DFT results

When NiRh4Zn5 [P4/mmm, tetragonal] is calculated with r²SCAN, the shortest Ni–Zn distance is 2.50 Å and the shortest Rh–Zn distance is 2.56 Å.
When AlGa2Rh5 [Pbam, orthorhombic] is calculated with r²SCAN, the shortest Rh–Al distance is 2.44 Å and the shortest Rh–Ga distance is 2.54 Å.
We ran r²SCAN+U on KO9U3 [Cmmm, orthorhombic] and found that its shortest U–O distance is 2.03 Å and its shortest K–O distance is 2.87 Å.
We ran r²SCAN on Ba2N6SrTc2 [C2/m, monoclinic] and found that its shortest Tc–N distance is 1.75 Å, its shortest Sr–N distance is 2.55 Å and its shortest Ba–N distance is 2.86 Å.
We ran r²SCAN on CsMnH3 [P63/mmc] and found that its shortest Mn–H distance is 1.92 Å and its shortest Cs–H distance is 3.22 Å.
When Ag5Pd7 [Pmm2, orthorhombic] is calculated with r²SCAN, the nearest-neighbour Ag–Ag distance is 2.76 Å, the nearest-neighbour Pd–Pd distance is 2.77 Å and the shortest Pd–Ag distance is 2.80 Å.
We ran r²SCAN on AlFe2Ni [P4/mmm, tetragonal] and found that its nearest-neighbour Fe–Fe distance is 2.48 Å and its shortest Ni–Al distance is 2.48 Å.
We ran r²SCAN on CaNi2Pd [R-3m] and found that its nearest-neighbour Ni–Ni distance is 2.49 Å, its shortest Ni–Pd distance is 2.54 Å, its shortest Ca–Ni distance is 2.90 Å and its shortest Ca–Pd distance is 2.90 Å.
We ran r²SCAN on Cu3Mg4 [P6/mmm, hexagonal] and found that its nearest-neighbour Cu–Cu distance is 2.50 Å and its nearest-neighbour Mg–Mg distance is 2.59 Å.
We ran r²SCAN+rVV10 on AgBr6PRb2 [Fm-3m, cubic] and found that its shortest P–Br distance is 2.57 Å, its shortest Ag–Br distance is 2.75 Å and its shortest Rb–Br distance is 3.76 Å.
We ran r²SCAN+rVV10 on CaCl4Tl2 [Pbca, orthorhombic] and found that its shortest Ca–Cl distance is 2.70 Å and its shortest Tl–Cl distance is 3.10 Å.
We ran r²SCAN on CrIrNi3 [P21/m, monoclinic] and found that its nearest-neighbour Ni–Ni distance is 2.49 Å, its shortest Cr–Ir distance is 2.53 Å and its shortest Ni–Ir distance is 2.53 Å.
We ran r²SCAN on CoGe2Y2 [C2/m, monoclinic] and found that its shortest Co–Ge distance is 2.38 Å and its shortest Y–Ge distance is 2.92 Å.
We ran r²SCAN on Rb3BaBi(P2O7)2 [P21] and found that its shortest P–O distance is 1.50 Å, its shortest Bi–O distance is 2.21 Å, its shortest Ba–O distance is 2.62 Å and its shortest Rb–O distance is 2.78 Å.
When BrCl5Ge3 [C2/m, monoclinic] is calculated with r²SCAN+rVV10, the shortest Ge–Cl distance is 2.32 Å and the shortest Ge–Br distance is 2.68 Å.
When Ga3SeTe4Y8 [R-3m, rhombohedral] is calculated with r²SCAN+rVV10, the shortest Y–Ga distance is 2.89 Å, the shortest Y–Se distance is 2.94 Å and the shortest Y–Te distance is 3.09 Å.
We ran r²SCAN+rVV10 on CrTe6V2 [C2/m, monoclinic] and found that its shortest V–Te distance is 2.67 Å and its shortest Cr–Te distance is 2.69 Å.
We ran r²SCAN+U on CeCl5Na2 [Cmcm, orthorhombic] and found that its shortest Ce–Cl distance is 2.69 Å and its shortest Na–Cl distance is 2.74 Å.
When Bi3Mg [Imm2, orthorhombic] is calculated with r²SCAN+rVV10, the shortest Mg–Bi distance is 3.10 Å.
When Ba3Cu2O6 [I4/mmm, tetragonal] is calculated with r²SCAN, the shortest Cu–O distance is 1.94 Å and the shortest Ba–O distance is 2.71 Å.
When Ba2H2Po [I4/mmm, tetragonal] is calculated with r²SCAN+rVV10, the shortest Ba–H distance is 2.66 Å and the shortest Ba–Po distance is 3.73 Å.
When Np2O9Rb3Sr [P3m1, trigonal] is calculated with r²SCAN+U, the shortest Np–O distance is 1.96 Å, the shortest Sr–O distance is 2.45 Å and the shortest Rb–O distance is 3.04 Å.
When Mg6Pd5Pt [Cmmm] is calculated with r²SCAN, the shortest Mg–Pt distance is 2.71 Å and the shortest Mg–Pd distance is 2.72 Å.
We ran r²SCAN on La3Ni2Rh2Ge4 [Immm] and found that its shortest Ni–Ge distance is 2.39 Å, its shortest Rh–Ge distance is 2.49 Å, its shortest La–Ge distance is 3.12 Å and its shortest La–Ni distance is 3.21 Å.